Calculated properties

* O2Ti in P42/mnm, brittle cleavage parallel to the (111) crystallographic plane, rutile structure, stepped cleavage, 5.46 Å × 10.69 Å surface cell with γ = 102°: PBEsol on rescaled r²SCAN geometries (remark: not checked against measurements; may depend on the slab's thickness; the clean faces are a reconstruction, which may need heat to form) work of cleavage into two relaxed surfaces with the energetically most favourable structure found at the r2SCAN level 2.13 J/m2
* Zr_Si near the o-Hf0.5Zr0.5O2(100)/a-SiO2 interface, 1.5 Å from interface 1 in a-SiO2, coordinated by 4 O: hybrid DFT (HSE06) (remark: one site in one model) net spin polarization N↑ − N↓ in charge state 0 0.00 Bohr magnetons, shortest bond distance from the Zr atom, to a neighbouring O, charge state 0 1.908 Å, atomic charge of Zr in the intrinsic atomic orbital basis, charge state 0 1.62 e
* loss of one I atom from adsorbed MoI4 to the Mo(110) surface, leaving MoI3* and I*, at an aluminum precoverage of 14.3 atoms per nm², supercell area of 1.12 nm²: RPBE//rev-vdW-DF2 forward activation barrier from the adsorbed reactant 0.25 eV, apparent activation barrier, referenced to the gas-phase reactant -2.39 eV
* Al(N(CH3)2)Cl adsorbed on Al/Cu-terminated η2-CuAl(001) (axes b < c < a): rev-vdW-DF2 (remark: this method missed its lab check) formation energy referenced to solid Al and gas-phase CH4, NH3, HCl and H2 -1.38 eV
* Pd atom occupying an Zr site in amorphous Ru50Zr50, averaged over sites: PBEsol on r²SCAN geometries (remark: not checked against measurements; a learned potential made the glass; only 1 site gave a value) E_f of the substitutional defect relative to bulk Pd and bulk Zr 0.98 eV
* amorphous ZrF4, reaction Zr* + 4 F* + HNMe2(g) → Zr vacancy + ZrF3(NMe2)(g) + HF(g) at a top Zr atom (originally bonded to 6 F), 1.39 nm² supercell: RPBE//r²SCAN+rVV10 (remark: r2SCAN+rVV10 missed its lab check on which materials etch; one site of one small amorphous model) overall reaction energy per atom removed 2.53 eV
* baddeleyite (O2Zr), (Y_Zr + Y_Zr) complex, charge -1, spin 1/2, about C1 symmetry, nucleus: O with 1 Zr at 2.12 Å and 2 Y at 2.27 to 2.34 Å, with the most spin: r²SCAN on HSE06 geometries (remark: this charge is never the stable one; in a test radical the isotropic part was over 25% off the all-electron value) isotropic ¹⁷O HFCC -81.1 MHz, A_dip(¹⁷O) (A∥ = A_iso + 2A_dip) -109 MHz
* zinc-blende BP in F-43m, Te_P, under the most favourable growth conditions for the dopant, Δμ_Te = 0 eV and Δμ_P = -0.7 eV relative to the elemental phases: r²SCAN with HSE06 band edges + a hydrogenic model with r²SCAN's band mass (remark: not checked against measurements) charge-state 0 formation energy (EF at the VB maximum) 3.53 eV
* amorphous Ga-Zn-O with Ga:Zn = 1:2, O atom (bonded to 4 Zn; to 1 Ga and 3 Zn without the defect; 2.36 Å from the defect) at an O vacancy with one H 3.9 Å away (charge -1; as H on metal; the missing O was bonded to 1 Ga and 3 Zn; the metals nearest to the vacant site are Zn at 1.5 Å, Zn at 1.6 Å, Zn at 1.8 Å, Zn at 2.0 Å and Zn at 3.3 Å): DFT (r2SCAN) (remark: not checked against measurements; a learned potential made the glass; metals trap two of the electrons, and in HSE06 such forms are almost never as stable as charge +1; without the cell's charged background, about 0.2 eV higher per unit of positive charge; with the core hole its sign may differ) initial-state contribution to the O 1s binding energy shift from the average over O atoms in the defect-free film -0.21 eV, defect-induced initial-state shift in the O 1s binding energy of the same atom 0.07 eV
* aqueous [Au(C2HO4)(H2O)3]²⁺, square planar, singlet, ligand bound by 1 carboxyl O, protonated at carboxyl O; ligand, in any protonation state: oxalate: B3LYP-D4/C-PCM with no outer waters Au–O(carboxyl) bond length 1.976 Å, minimum Au–O(H2O) bond distance 2.008 Å, greatest gold–oxygen bond length to an aqua ligand 2.040 Å
* Pca2_1 Hf0.5Zr0.5O2:(La,Gd) with 6.25% La and 6.25% Gd on the cation sublattice and 3.12% charge-compensating V_O on the O sublattice, zero external stress, one Hf14Zr14La2Gd2O62 SQS supercell, one domain, index 1 for the long axis and 3 for the polar axis, pointing along P relative to fluorite: r²SCAN+rVV10 e33^clamped-ion 0.50 C/m2, internal-strain term of e33 -1.51 C/m2, C33 (clamped-ion) 412 GPa
* single Rh atom adsorbed on monolayer 1T-HfS2: r²SCAN+rVV10 (remark: this method missed its lab check on barriers) lowest hopping diffusion barrier 0.839 eV
* bixbyite In2O3 in Ia-3, N on O's site next to W on In's site, in its lowest form at each charge: hybrid DFT (HSE06) (remark: not checked against measurements) change in defect formation energy at -1.5% volumetric strain under hydrostatic deformation, charge state +2, Fermi level at the VBM -25 meV, change in defect formation energy at +1.5% volumetric strain under hydrostatic deformation, charge state +2, Fermi level at the VBM 21 meV, formation energy relative to the unstrained crystal at -2% biaxial strain in the (001) plane, most stable orientation, defect charge +2, Fermi energy at the valence band edge 14 meV, formation energy relative to the unstrained crystal at +2% biaxial strain in the (001) plane, most stable orientation, defect charge +2, Fermi energy at the valence band edge 45 meV, strain-induced shift in formation energy for the lowest-energy defect orientation, uniaxial stress along [110], -1% strain, q = +2, EF = E_VBM -10 meV, strain-induced shift in formation energy for the lowest-energy defect orientation, uniaxial stress along [110], +1% strain, q = +2, EF = E_VBM -14 meV
* sulfur at the coincidence interface joining Ru(0001) to bcc Ta(110), most favourable solute site, one atom per 0.76 nm² of interface, 6:5 surface-cell matching, twisted by 19.5°, Ta lattice strained 0.2% and -1.8%: DFT (r2SCAN) (remark: an idealized interface, with no sites tried inside the Ta) minimum S-Ru distance from the solute 2.30 Å, minimum S-Ta distance from the solute 2.45 Å, net Bader charge of the S solute -0.73 e, Voronoi atomic volume of segregated S 13.2 Å³
* 2H-AlN, (Ti_Al + Be_Al) complex, charge +1, spin 1/2, about Cs symmetry, nucleus: Be with 3 N at 1.70 to 1.78 Å, part of the defect, 2.56 Å from the atom with the most spin: hybrid DFT (HSE06) A_iso(⁹Be) 1.80 MHz, dipolar hyperfine coupling constant T of ⁹Be (A∥ = a_iso + 2T) -0.65 MHz, ⁹Be nuclear quadrupolar coupling constant CQ 1.95 MHz, EFG asymmetry parameter η 0.35, ∫(ρ↑ − ρ↓) dV over the atom's Voronoi cell 0.010 electrons, local s-channel spin population (PAW-sphere projection) -0.001 electrons
* amorphous oxide with a metal composition of In:Ga:Zn = 3:2:1, O atom (bonded to 1 In and 2 Ga; 3.94 Å from the defect) at an O vacancy with two H 2.1 and 4.1 Å away (charge +2; as one H on metal and a hydroxyl; the missing O was bonded to 1 In and 2 Ga; the metals nearest to the vacant site are Ga at 2.4 Å, In at 2.5 Å, Ga at 2.6 Å, In at 3.2 Å and In at 3.3 Å): DFT (r2SCAN) (remark: such values missed their lab check; a learned potential made the glass) ¹⁷O quadrupolar coupling constant C_Q 6.10 MHz, EFG asymmetry parameter η 0.09
* rhombohedral BaO3Ti, Mo_Ti: hybrid DFT (HSE06) (remark: less sure for a partly filled d or f shell; the host's gap is unsure) charge-state transition level (+2/+1) referenced to the VBM 2.60 eV, charge-state transition level (+2/+1) under the CBM 1.56 eV
* amorphous Ga-Zn-O with Ga:Zn = 2:1, O atom (bonded to 2 Ga and 1 Zn; 3.51 Å from the defect) at an O vacancy (charge +2; the missing O was bonded to 3 Ga; nearest metals Ga at 2.5 Å, Ga at 3.3 Å, Zn at 3.3 Å, Zn at 3.4 Å and Ga at 3.5 Å): HSE06 on r²SCAN geometries (remark: such values missed their lab check; a learned potential made the glass; includes a lasting rearrangement of the glass) ¹⁷O quadrupolar coupling constant C_Q 6.22 MHz
* (110) face of silicon with every top atom singly terminated by hydrogen and a subsequent HF loading of 4.8 nm⁻², recoil ejection of F from the surface, momentum imparted along the outward normal to the topmost atom, F, held to the surface by 1 F-Si bond, 1.25 nm² surface cell at 0 K: r²SCAN molecular dynamics (remark: this method missed its lab check on differences between elements' cohesive energies) threshold recoil energy 8.13 eV, threshold recoil energy normalized to the frozen-atom removal energy 1.21
* gaseous SbCl2(OSiMe3), name: dichloro(trimethylsiloxo)antimony: G0W0@ωB97X-D3(BJ)//ωB97X-D3(BJ) (remark: not checked against measurements) binding energy of the occupied level numbered 2 from the HOMO, degenerate sets counted once 10.7 eV, binding energy of the occupied level numbered 3 from the HOMO, degenerate sets counted once 11.5 eV, binding energy of the occupied level numbered 4 from the HOMO, degenerate sets counted once 11.7 eV, binding energy of the occupied level numbered 5 from the HOMO, degenerate sets counted once 11.9 eV, binding energy of the occupied level numbered 6 from the HOMO, degenerate sets counted once 12.4 eV, binding energy of the occupied level numbered 7 from the HOMO, degenerate sets counted once 12.4 eV
* extra Ag atom in phosphosilicate glass with one P to eight Si, Fermi energy at midgap: PBEsol on r²SCAN geometries (remark: not checked against measurements; the glass is a bond-switching model) ground-state charge state 1 e
* bare bixbyite Y2O3(111), reaction YCl3* + NH3(g) → YCl3(NH3)* at a top Y atom (originally bonded to 5 O), 1.94 nm² cell: ωB97M-V//r²SCAN+rVV10 (remark: not checked against measurements; a state may be metastable) ΔE_uptake of the ligand -0.45 eV
* a single Nb adatom on Al(111): transition-state theory on r²SCAN+rVV10 (remark: this method missed its lab check on barriers; functionals disagree on its spin) Γ_hop per path in the easiest direction at 25 °C 7.6e+09 s⁻¹, Γ_hop per path in the easiest direction at 100 °C 2.4e+10 s⁻¹, Γ_hop per path in the easiest direction at 250 °C 9.2e+10 s⁻¹
* hydroxylated monoclinic HfO2(-111), with 2.3 terminal OH and 2.3 bridging OH per nm², surface O atom (bonded to W of the adsorbate; accepting an H bond from O; 0.7 Å above the adsorbate-free surface's top heavy atom) beside the adsorbed product of the step O-H* + WCl5 → O-WCl4* + HCl, coverage 0.76 per nm²: r²SCAN ΔSCF on r²SCAN+rVV10 geometries (remark: its lab check passed, but had no case like this; the product may have lower forms) O 1s core-level binding energy (CLBE, from the surface's pre-adsorption vacuum level, aligned to one measured peak) 536.23 eV, O 1s BE shift from the substrate signal 1.03 eV, initial-state O 1s chemical shift referenced to the substrate signal 1.26 eV, final-state component of the O 1s CLS (referenced to the substrate line) -0.23 eV